Computed values

* Ag7Au2 in P-62m: r²SCAN volume 17.5 A^3/atom
* ordered CaTe₀.₅S₀.₅ in No. 166: r2SCAN+rVV10 nearest-neighbour bond length d(Ca–S) 2.91 Å, nearest-neighbour bond length d(Ca–Te) 3.11 Å
* spinel CdCr₂Se₄: r²SCAN μ_0M 0.44 T [observed: saturation magnetisation 0.45 T (extrapolated to 0 K)]
* ordered Cs₀.₅Na₀.₅TcO₄ in No. 166: r²SCAN r²SCAN bandgap excluding SOC 3.91 eV
* C₃₂H₂₈N₂O₆S₂ in No. 2: r2SCAN+rVV10 effective mass m_n* for electrons 2° away from [101] 2.3 m0, effective mass m_n* for electrons 7° away from [11̄1̄] 17 m0
* CsScCl₂F₂ in No. 123: r2SCAN+rVV10 modulus of the scandium nuclear quadrupole coupling e²Qq/h 15.0 MHz, maximum scandium nuclear quadrupole resonance (NQR) frequency 3.22 MHz, Cl-site V_zz 5.24 ×10²¹ V/m², EFG asymmetry parameter η at the Cl site 0.00, modulus of the chlorine nuclear quadrupole coupling e²Qq/h 10.4 MHz, maximum chlorine nuclear quadrupole resonance (NQR) frequency 5.18 MHz
* CaMg₃Zn₈ in No. 160: r²SCAN number of electrons in occupied 3d states per Zn atom 10, occupied Zn 3d band centre relative to E_F -7.83 eV
* Sc₃PdAg₂ in No. 123: r²SCAN reflectivity (450 nm) 31 %, reflectivity (550 nm) 34 %, reflectivity (633 nm) 50 %, reflectivity (650 nm) 53 %
* C10H6Cl6CoN2 in P-4b2: HSE theoretical energy band gap 3.99 eV
* Mn₂Pd₉Cu in No. 123: r²SCAN B_0 167 GPa
* Pd₄Pt₄Al in No. 139: r²SCAN imaginary part of the interband dielectric function at 3 eV 11, imaginary part of the interband dielectric function at 5 eV 4.9
* CeFeO3 in Pnma: r2SCAN+U net spin moment 0.20 μ_B/atom